First-principles data

At the r2SCAN+rVV10 level, Hg2MnTi2S6 in C2/m shows a net magnetization of 0.25 μB/atom.